Computed values

Formula	Case	Functional	Remark	O 1s BE (vs. E_vac of the adsorbate-free surface, one-point calibration to experiment) [eV]	Oxygen 1s core-electron binding energy shift (ΔCEBE) from the same level in the substrate [eV]
clean m-HfO2(001)	O atom (bonded to C and Si, and to 2 Hf of the surface) of intact adsorbed Si(OEt)4, adsorbed at an areal density of 0.95/nm²	HSE06 ΔSCF on r2SCAN+rVV10 geometries	its lab check passed, but had no case like this; the surface is metastable, as it has a lower form; partly dissociated, with a bond stretched by over 18%; at best metastable, as a reacted form is lower	537.61	1.57